Calculations on MoNi3O6 in C2/m with r2SCAN+U yield a formation energy of -1.45 eV/atom. Calculations on Fe4Se5 in P4/n with r2SCAN+rVV10 yield a formation energy of -0.40 eV/atom. With HSE06, we obtain for NiFe2SiO6 in P-1 a formation energy of -2.04 eV/atom. Calculations on Ag2VAs2 in C2/m with r2SCAN+rVV10 yield a formation energy of -0.24 eV/atom. With r2SCAN+rVV10, we obtain for VScCoS4 in Imma a formation energy of -1.34 eV/atom. With r2SCAN, we obtain for ZnBaSb2O5 in P21/c a formation energy of -1.82 eV/atom. Calculations on Ga3InS6 in P-31m with r2SCAN+rVV10 yield a formation energy of -0.62 eV/atom. Calculations on CoBiSrSbO6 in Pc with r2SCAN+U yield a formation energy of -1.90 eV/atom. Calculations on FeLiSi2O6 in C2 with r2SCAN+U yield a formation energy of -2.64 eV/atom. Calculations on MoRh2Cu in C2/m with r2SCAN yield a formation energy of -0.15 eV/atom. Calculations on OsTaC in P3 with PBEsol yield a formation energy of -0.31 eV/atom. With r2SCAN+U, we obtain for Mo2MgO4 in P2/m a formation energy of -2.10 eV/atom. Calculations on Zr3CsF13 in P-3m1 with r2SCAN+rVV10 yield a formation energy of -3.97 eV/atom. Calculations on HfLa2O4 in C2/m with r2SCAN yield a formation energy of -3.43 eV/atom. With r2SCAN, we obtain for Ni2MgH3 in Cmce a formation energy of -0.20 eV/atom. With r2SCAN, we obtain for Re2W3B4C3 in R3m a formation energy of -0.24 eV/atom. Calculations on K3NaSeSCO3 in P1 with r2SCAN yield a formation energy of -1.54 eV/atom. With r2SCAN, we obtain for LaAu2InO4 in P-1 a formation energy of -1.75 eV/atom. With r2SCAN, we obtain for CsK4BaMg8Ga8(NO)F48·2H2O in P1 a formation energy of -3.06 eV/atom. With r2SCAN, we obtain for Al8CuPdFe6 in R3m a formation energy of -0.29 eV/atom. Calculations on HfW2O6 in P21/c with r2SCAN+rVV10 yield a formation energy of -2.69 eV/atom. Calculations on CuYSm2O5 in P21/m with r2SCAN yield a formation energy of -3.20 eV/atom. Calculations on AlFe4NbTa2 in P4/mmm with r2SCAN yield a formation energy of -0.10 eV/atom. With r2SCAN, we obtain for SnMn4Ti5H4 in Cmmm a formation energy of -0.32 eV/atom. Calculations on SnZr2O5 in Cmcm with r2SCAN+rVV10 yield a formation energy of -2.97 eV/atom. Calculations on CrAlO4F in P212121 with r2SCAN+rVV10 yield a formation energy of -2.54 eV/atom. With r2SCAN+U, we obtain for NiCu2O3 in Pmmn a formation energy of -0.92 eV/atom. Calculations on Mn3BaS4 in P21/m with r2SCAN yield a formation energy of -1.35 eV/atom. Calculations on SnPtS2 in Pmc21 (spin-unpolarized) with r2SCAN+rVV10 yield a formation energy of -0.48 eV/atom. Calculations on Ga2Ge3Bi5 in P1 with r2SCAN+rVV10 yield a formation energy of 0.04 eV/atom. With r2SCAN, we obtain for Ca3CSe in P3m1 (spin-unpolarized) a formation energy of -0.98 eV/atom. Calculations on Ni2Cu2O5 in P2/m with r2SCAN+U yield a formation energy of -0.89 eV/atom.